Calculated properties

MgMn2Se3 in Immm / r²SCAN / V<sub>zz</sub>(Mg): -0.011 ×10²¹ V/m² / asymmetry parameter of the electric field gradient at Mg: 0.12 / magnitude of e²qQ/h at the Mg site: 0.055 MHz / max. NQR freq. (Mg): 0.016 MHz / V<sub>zz</sub>(Mn): -0.024 ×10²¹ V/m² / asymmetry parameter of the electric field gradient at Mn: 0.03
InAsO<sub>3</sub> in R3m, #160 / r2SCAN shifted to the HSE06 gap / n(0): 1.86 / optical dielectric constant: 3.45 / real refractive index (589 nm): 1.89 / optical anisotropy Δn in the long-wavelength limit: 0.021 / Δn at 589 nm: 0.024 / constringence: 34
Cs3Au2 in Pnma / r²SCAN / Au 5d contribution to N(E<sub>F</sub>) in states per eV per Au atom: 0.010
Ca<sub>2</sub>PdSn in Amm2, #38 / r²SCAN / V<sub>zz</sub>(Pd): -7.09 ×10²¹ V/m² / asymmetry parameter of the electric field gradient at Pd: 0.49 / magnitude of e²qQ/h at the Pd site: 113 MHz / max. NQR freq. (Pd): 32.5 MHz / V<sub>zz</sub>(Sn): -11.7 ×10²¹ V/m² / asymmetry parameter of the electric field gradient at Sn: 0.38